amorphous Se0.78Te0.14Si0.08 by r²SCAN+rVV10 (remark: a learned potential made the glass; this method failed its lab check; its conductivities tend to be low) => thermal conductivity (Allen-Feldman, 600 K) 0.130 W/m-K
amorphous Se0.31As0.26Ge0.26Ga0.17 by r²SCAN+rVV10 (remark: a learned potential made the glass; this method failed its lab check; its conductivities tend to be low) => thermal conductivity (Allen-Feldman, 100 K) 0.199 W/m-K, thermal conductivity (Allen-Feldman, 150 K) 0.217 W/m-K, thermal conductivity (Allen-Feldman, 200 K) 0.225 W/m-K, thermal conductivity (Allen-Feldman, 250 K) 0.229 W/m-K, thermal conductivity (Allen-Feldman, 400 K) 0.233 W/m-K, thermal conductivity (Allen-Feldman, 500 K) 0.234 W/m-K
amorphous Al0.8Mg0.15Si0.05O1.45 by r²SCAN+rVV10 (remark: a learned potential made the glass; this method failed its lab check; its conductivities tend to be low) => thermal conductivity (Allen-Feldman, 600 K) 1.81 W/m-K
amorphous Si56La35Sr9 oxide by r²SCAN+rVV10 (remark: a learned potential made the glass; this method failed its lab check; its conductivities tend to be low) => thermal conductivity (Allen-Feldman, 600 K) 0.729 W/m-K